{"formula": "monoclinic HfO2(-111) hydroxylated to 2.3 terminal OH/nm² and 2.3 bridging OH/nm²", "case": "reaction O-TaCl4* + H2O → O-TaCl3(OH)* + HCl (co-reactant's ligand exchange; following O-H* + TaCl5 → O-TaCl4* + HCl; the grafted Ta is bonded to two O of the surface), lateral cell size 1.31 nm²", "xc": "r2SCAN+rVV10", "remark": "the reference surface relaxed to a lower form; the saddle covers only part of the step; the surface rearranged as it relaxed; charges from the smooth valence density", "q_Bader(reacting Hf) at the TS [e]": 2.64, "q_Bader(reacting Ta) at the TS [e]": 2.70, "q_Bader(reacting Cl) at the TS [e]": -0.65}
{"formula": "a-SiO2 surface at a coverage of 4.1 OH/nm²", "case": "gain peak (mostly the O-H stretch of hydrogen-bonded OH bonded to Si) in the infrared difference spectrum (after less before, reacting groups only, field normal to the surface, 20 cm-1 line width) of the step (O)2Hf(NEtMe)2* + H2O → (O)2Hf(NEtMe)(OH)* + HNEtMe (earlier: Hf(NEtMe)4 binds at O-H and loses NEtMe as HNEtMe, then the grafted group loses NEtMe as HNEtMe to another O-H), A_cell = 1.5 nm²", "xc": "r2SCAN+rVV10", "remark": "such values missed their lab check in r2SCAN+rVV10; one small patch, and a learned potential made the glass; the product may have lower forms", "harm. freq. [cm^-1]": 3506}